{"compound": "La2AuSn2", "space_group": "C2/m", "method": "DFT (r2SCAN)", "principal EFG component Vzz at the Au site [×10²¹ V/m²]": 10.7, "asymmetry parameter η of the Au EFG tensor": 0.13, "absolute value of eQV_zz/h at the gold nucleus [MHz]": 142, "highest nuclear quadrupole resonance frequency of gold [MHz]": 71.2}
{"compound": "La2PtZn3Ga4", "space_group": "P-4m2", "method": "DFT (r2SCAN)", "principal EFG component Vzz at the Pt site [×10²¹ V/m²]": -8.55, "asymmetry parameter η of the Pt EFG tensor": 0.00}
{"compound": "PtAu8Zn2", "space_group": "C2/m", "method": "DFT (r2SCAN)", "principal EFG component Vzz at the Pt site [×10²¹ V/m²]": -3.38, "asymmetry parameter η of the Pt EFG tensor": 0.50}
{"compound": "AuSn4As3", "space_group": "R3m", "method": "r²SCAN+rVV10", "principal EFG component Vzz at the Au site [×10²¹ V/m²]": -24.3, "asymmetry parameter η of the Au EFG tensor": 0.00, "absolute value of eQV_zz/h at the gold nucleus [MHz]": 322, "highest nuclear quadrupole resonance frequency of gold [MHz]": 161}
{"compound": "barium iridate", "space_group": "Cmcm", "method": "DFT (r2SCAN)", "principal EFG component Vzz at the Ir site [×10²¹ V/m²]": 5.21, "asymmetry parameter η of the Ir EFG tensor": 0.52}
{"compound": "Fe2ScOsO8", "space_group": "Cmmm", "method": "r²SCAN+U", "principal EFG component Vzz at the Os site [×10²¹ V/m²]": 13.8, "asymmetry parameter η of the Os EFG tensor": 0.66, "absolute value of eQV_zz/h at the osmium nucleus [MHz]": 286, "highest nuclear quadrupole resonance frequency of osmium [MHz]": 153}
{"compound": "CaPt2Au4", "space_group": "I4/mmm", "method": "DFT (r2SCAN)", "principal EFG component Vzz at the Au site [×10²¹ V/m²]": 24.8, "asymmetry parameter η of the Au EFG tensor": 0.73, "absolute value of eQV_zz/h at the gold nucleus [MHz]": 328, "highest nuclear quadrupole resonance frequency of gold [MHz]": 178}
{"compound": "Ba2MgAu2", "space_group": "Ibam", "method": "DFT (r2SCAN)", "principal EFG component Vzz at the Au site [×10²¹ V/m²]": 20.2, "asymmetry parameter η of the Au EFG tensor": 0.47, "absolute value of eQV_zz/h at the gold nucleus [MHz]": 268, "highest nuclear quadrupole resonance frequency of gold [MHz]": 139}
{"compound": "Pt2Sn", "space_group": "I4/mmm", "method": "DFT (r2SCAN)", "principal EFG component Vzz at the Pt site [×10²¹ V/m²]": 24.4, "asymmetry parameter η of the Pt EFG tensor": 0.00}
{"compound": "AuHg3Br", "space_group": "R-3m", "method": "r²SCAN+rVV10", "principal EFG component Vzz at the Au site [×10²¹ V/m²]": 22.7, "asymmetry parameter η of the Au EFG tensor": 0.00, "absolute value of eQV_zz/h at the gold nucleus [MHz]": 300, "highest nuclear quadrupole resonance frequency of gold [MHz]": 150, "principal EFG component Vzz at the Hg site [×10²¹ V/m²]": -39.7, "asymmetry parameter η of the Hg EFG tensor": 0.26}
{"compound": "TiRuRhPt", "space_group": "Pmmm", "method": "DFT (r2SCAN)", "principal EFG component Vzz at the Ru site [×10²¹ V/m²]": -2.62}
{"compound": "CsV4S8", "space_group": "C2", "method": "DFT (r2SCAN)", "principal EFG component Vzz at the Cs site [×10²¹ V/m²]": -9.63, "asymmetry parameter η of the Cs EFG tensor": 0.00, "absolute value of eQV_zz/h at the cesium nucleus [MHz]": 0.799, "highest nuclear quadrupole resonance frequency of cesium [MHz]": 0.171}
{"compound": "GdIrBN", "space_group": "P4/nmm", "method": "DFT (r2SCAN)", "principal EFG component Vzz at the Ir site [×10²¹ V/m²]": 44.6, "asymmetry parameter η of the Ir EFG tensor": 0.00}
{"compound": "La2IrPd", "space_group": "P21/m", "method": "DFT (r2SCAN)", "principal EFG component Vzz at the Ir site [×10²¹ V/m²]": -14.5, "asymmetry parameter η of the Ir EFG tensor": 0.72, "absolute value of eQV_zz/h at the iridium nucleus [MHz]": 287, "highest nuclear quadrupole resonance frequency of iridium [MHz]": 155}
{"compound": "V12IrAl3", "space_group": "Pmmm", "method": "DFT (r2SCAN)", "principal EFG component Vzz at the Ir site [×10²¹ V/m²]": -1.96, "asymmetry parameter η of the Ir EFG tensor": 0.25, "absolute value of eQV_zz/h at the iridium nucleus [MHz]": 38.7, "highest nuclear quadrupole resonance frequency of iridium [MHz]": 19.5}
{"compound": "Nb14RuPt", "space_group": "Cmmm", "method": "DFT (r2SCAN)", "principal EFG component Vzz at the Pt site [×10²¹ V/m²]": 16.6, "asymmetry parameter η of the Pt EFG tensor": 0.59}